{"formula": "Ni5GeS2", "sg": "I4/mmm", "case": "sheet, 2 layers", "xc": "r²SCAN+rVV10", "electronic DOS in a window of about ±0.2 eV centered on the Fermi energy [states/eV per atom]": 0.604}
{"formula": "LaIrSn", "sg": "P-62m", "xc": "HSE06 hybrid DFT", "electronic DOS in a window of about ±0.2 eV centered on the Fermi energy [states/eV per atom]": 0.563}
{"formula": "W2SeTe3", "sg": "Pm", "xc": "r²SCAN-L", "electronic DOS in a window of about ±0.2 eV centered on the Fermi energy [states/eV per atom]": 0.187}
{"formula": "Mg3IrAu2", "sg": "P4/mmm", "case": "(110) surface, 8.8 Å film", "xc": "r2SCAN meta-GGA", "remark": "doubtful", "electronic DOS in a window of about ±0.2 eV centered on the Fermi energy [states/eV per atom]": 0.400}